DFT results

Formula, System, Functional, Remark, Shortest Hf-Al bond length between adsorbate and surface [Å], Shortest Cl-Ru bond length between adsorbate and surface [Å], Maximum change in Hf–Cl bond length upon adsorption [Å]
adsorbed HfCl₄ on clean RuAl(110), "molecular adsorbate, areal density 1.00 nm⁻²", r2SCAN+rVV10, "at best metastable, as a reacted form is lower in r2SCAN+rVV10", 2.57, 2.50, 0.162